Calculations on Ti₂Ta₂O₉ (Cmcm) with r²SCAN yield a magnetic moment per atom of 0.00 μB per atom.

With isotropic Eliashberg theory in r2SCAN, we obtain for Ti2VAl5B16 (P6/mmm) a r2SCAN superconducting transition temperature from isotropic Eliashberg theory of 0.2 K.

With r²SCAN, we obtain for the (101) surface of Cs4Ti3SiB4O16 (I-42m) a surface formation energy of 0.91 J m⁻².

Calculations on BaPt₂Au (R-3m) with r²SCAN yield a magnetic moment per atom of 0.00 μB per atom.

Calculations on GaHfNbO₆ (I-4) (gap: HSE06, wavelength: 193, period: 100, width: 30, height: 150) with Meep, on r2SCAN with the gap of HSE06 yield a WGP ER (λ = 193 nm) of 38.8 dB and a 193 nm transmittance as a wire-grid polarizer of 29 %.

With optB86b-vdW, we obtain for half-Heusler HfRhSb (F-43m) a V/N of 20.4 Å³/atom.

With r²SCAN, we obtain for Nb₅S₄ (I4/m) a V/N of 17.3 Å³/atom.

Calculations on KCuMgSiS4 (Pc) with a fit to the RPA's screening (on r2SCAN's bands) yield a screening wave vector of 1.23 Å⁻¹.